First-principles data

Within r2SCAN meta-GGA, $\mathrm{Li_{Ti}}$ in Ti (P6$_3$/mmc) is found to have a Li site moment, m(Li) of 0 μ_B, a relaxation volume ΔV$_{rel}$ of -1.8 Å^3 and a shortest lithium-titanium distance of 2.87 Å.